Computed values

HSE06 on r²SCAN geometries gives an O atom (bonded to 1 Ga and 3 Zn; 3.43 Å from the defect) at an O vacancy (charge 0; the missing O was bonded to 1 Ga and 2 Zn; nearest metals Ga at 1.5 Å, Zn at 1.6 Å, Zn at 1.7 Å, Zn at 3.5 Å and Zn at 3.6 Å) in amorphous Ga-Zn oxide (Ga:Zn = 1:1) (remark: such values missed their lab check; a learned potential made the glass) a ¹⁷O quadrupole coupling constant (C_Q) of -4.88 MHz.

rev-vdW-DF2 gives the reaction CoCp(CO)2* → Co(CO)2* + (Cp)* on Co/Si-terminated CoSi(100) precovered with 1.9 (Cp) per nm² (slab area 1.56 × 10⁻¹⁴ cm² per cell) (remark: this method missed its lab check on clean surfaces' barriers; the barrier may be far too high, as the path may not begin at the reactant's lowest pose) a transition-state energy referenced to the vapour-phase reactant of -1.26 eV.

PBEsol on rescaled r²SCAN geometries predicts that the Si-Si pair (Si on Ru's site) in Ru (P63/mmc) (96-site supercell) (remark: not checked against measurements; the interaction reaches far, so further shells and periodic images may matter; only an order of magnitude, with no vibrational entropy) has a log₁₀ Keq for the pairing reaction X + Y ⇌ XY at 100 °C (dilute limit, concentrations normalized per host atom) of 2.0 and a log₁₀ Keq for the pairing reaction X + Y ⇌ XY at 400 °C (dilute limit, concentrations normalized per host atom) of 1.6.

RPBE//r²SCAN+rVV10 predicts that the ligand transfer F* + AlCl(CH3)2 → Cl* + AlF(CH3)2, which hands Cl to a top In atom (originally bonded to 6 F; already with 2 Cl in place of as many F) on (01-12) InF3 surface (periodic surface cell, 1.17 nm² in area) (remark: r2SCAN+rVV10 missed its lab check on barriers; no saddle was found; the ligand ends on another atom) has an energy barrier from the adsorbed state of 0.59 eV.